Simulation summary

| Compound | Method | Grafting energy [eV per site] |
|---|---|---|
| Cl/H-terminated Si(111) (Cl:H = 2:1, ε = −3%) | LDA | -0.472 |
| F/diamond(111) at a strain of −1.5% | PBEsol | 1.30 |